PBEsol on rescaled r2SCAN geometries gives the F_Cu–P_Cu defect pair in Cu (No. 225) (108-site supercell, 3.05 Å apart, on lattice sites 2.53 Å apart, sharing no host neighbours) (remark: the same calculation in r2SCAN missed its lab check on indium's pairs in Cu and Ag) a binding energy (positive if they attract) of 0.269 eV.